Simulation summary

amorphous InGaZnO4 (cooled at 3 K/ps), O atom (neighbours Ga at 1.85 Å (which has 4 O), Ga at 1.88 Å (4 O), Ga at 1.89 Å (4 O)), defect-free, quenched sample 5
functional: r²SCAN ΔSCF
remark: not checked against measurements; a learned potential made the glass
O 1s binding energy relative to the average for oxygen in the defect-free film: 0.58 eV